DFT results

With r2SCAN+rVV10, we obtain for orthorhombic Zr2Se5 (Pmmn) a magnetization M of 0.0 μB per atom.
Calculations on monoclinic Ga5BiP4 (P21) with r2SCAN+rVV10 yield a crystallographic density Dx of 5.18 g cm⁻³, an energy above the lowest-energy combination of other phases of 53 meV atom⁻¹ and a cohesive energy of 3.55 eV atom⁻¹.
With r2SCAN, we obtain for the (112) surface plane of tetragonal YMnC (P42/nnm) a work function Φ of 3.2 eV.
Calculations on tetragonal MgFeAg2 (P4/mmm) with r2SCAN yield a volume per atom of 16 A^3/atom.
Calculations on triclinic Sb5B24O2N22Br6F (P1) with r2SCAN+rVV10 yield a ΔEf of -1.3 eV atom⁻¹.
Calculations on tetragonal La2Sc3Ni5 (P4/nmm) with r2SCAN yield a magnetization M of 0.0 μB per atom.
With r2SCAN, we obtain for orthorhombic ZrTiCr2Ge2 (Pmn21) a calculated E_gap of 0.0 eV.
Calculations on trigonal TiSbTe4 (P3) with r2SCAN+rVV10 yield a crystallographic density Dx of 6.12 g cm⁻³, an energy above the lowest-energy combination of other phases of 34 meV atom⁻¹, a cohesive energy of 3.39 eV atom⁻¹ and a N(EF) of 0.26 per eV per atom.
Calculations on triclinic CuNiF7 (P-1) with r2SCAN yield a ΔEf of -1.6 eV atom⁻¹.
With r2SCAN+U, we obtain for the (001) surface plane of orthorhombic FeMoF6 (Pmn21) a specific surface energy of 0.5 J m-2.
Calculations on tetragonal Ag4RuO5 (P4/mbm) with r2SCAN yield a magnetization M of 0.0 μB per atom.
With r2SCAN, we obtain for the (110) surface of CuAlSeS (Pna21) (remark: may be polar) a specific surface energy of 0.6 J m-2.
With r2SCAN, we obtain for tetragonal Li3Fe4As4 (P4mm) a bulk modulus B of 47 GPa.
With HSE06, we obtain for trigonal BiRu2O6 (P-31m) a calculated E_gap of 0.6 eV.
Calculations on beta-potassium silanide (Pnma) with r2SCANh yield a calculated smallest direct band-gap energy Eg,dir of 2.85 eV, a crystallographic density Dx of 1.47 g cm⁻³ and an energy above the lowest-energy combination of other phases of 43 meV atom⁻¹.
With r2SCAN+rVV10, we obtain for monoclinic CuMnOSe (P21/c) a crystallographic density Dx of 5.68 g cm⁻³, an energy above the lowest-energy combination of other phases of 126 meV atom⁻¹, a cohesive energy of 4.29 eV atom⁻¹ and a N(EF) of 0.40 per eV per atom.
With r2SCAN, we obtain for monoclinic PdRuMoO6 (C2/c) a ΔEf of -1.3 eV atom⁻¹.
Calculations on the (11-21) surface of Nb2Mn3Be (P63/mmc) with r2SCAN yield a specific surface energy of 2.5 J m-2.
Calculations on the (130) surface plane of tetragonal CaMn4C4 (I4/m) with r2SCAN yield a specific surface energy of 1.6 J m-2.
Calculations on platinum (Pt) with r2SCAN yield an occupied Pt d-band center of -3.41 eV.
With r2SCAN+rVV10, we obtain for rhombohedral phosphorus sesquisulfide (P4S3) (R3m) a ΔEf of -0.2 eV atom⁻¹. When P4S3 (Pnma) is measured, the formation enthalpy is -154.81 kJ/mol.
With r2SCAN, we obtain for the (001) surface plane of tetragonal LuRu2Si2 (I4/mmm) a specific surface energy of 1.6 J m-2.
With r2SCAN, we obtain for In (I4/mmm) a crystallographic density Dx of 7.25 g cm⁻³, a cohesive energy of 2.40 eV atom⁻¹ and a N(EF) of 0.409 per eV per atom. Measurements on In (I4/mmm) find a density of 7.31 g/cm³ (distorted ccp) and a cohesive energy of 58 kcal/mol, or 2.52 eV per atom (298 K).
Calculations on orthorhombic CaPb2SnPo2Te2 (Pmmm) with r2SCAN+rVV10 yield a magnetization M of 0.0 μB per atom.